Computed values

## Fe$_{3}$Zn$_{4}$ in P6$_{3}$/m
r²SCAN results
incompressibility: 127 GPa

## Bi$_{2}$Li$_{3}$Sc in P$\bar{3}$m1
r²SCAN results
incompressibility: 43 GPa

## Fe$_{4}$K$_{4}$O$_{20}$P$_{5}$ in Cc
r²SCAN+U results
incompressibility: 57 GPa

## Ga$_{2}$GeO$_{5}$ in Pnnm
r²SCAN results
incompressibility: 132 GPa

## MgN$_{5}$Ti$_{4}$ in I4/m
r²SCAN results
incompressibility: 272 GPa

## C49 HfSi$_{2}$
r²SCAN+rVV10 results
incompressibility: 139 GPa

## Cu2MnTe2 in F-43m
r²SCAN+rVV10 results
incompressibility: 68 GPa

## CaPdSn in Pnma
r²SCAN results
incompressibility: 73 GPa

## La4ReSi5O18 in P1
r²SCAN results
incompressibility: 71 GPa

## CrInO$_{3}$ in Pnma
r²SCAN results
incompressibility: 214 GPa

## CoScSi in Pnma
r²SCAN results
incompressibility: 127 GPa

## Ca$_{6}$OZn$_{2}$ in P2$_{1}$/c
r²SCAN results
incompressibility: 28 GPa

## GaS$_{3}$Sc$_{4}$ in I4/mmm
r²SCAN results
incompressibility: 94 GPa

## Nb5Ni4P4 in I4/m
r²SCAN results
incompressibility: 227 GPa

## F$_{8}$Na$_{5}$Tl in Immm
r²SCAN+rVV10 results
incompressibility: 32 GPa

## S$_{3}$TeTl$_{2}$ in Pnma
r²SCAN+rVV10 results
incompressibility: 24 GPa